First-principles data

HSE06 predicts that interstitial C in monoclinic HfO2 [P21/c] (net spin 0 μB at charge +4 and 1 μB at charge +3, in a metastable form at charge +4) (remark: one charge is never the lowest (negative U); such energies were too low in their lab check) has a vertical emission energy if radiative (electron capture at charge +4) of 1.17 eV and a vertical photoionization energy (electron release from charge +3) of 5.42 eV.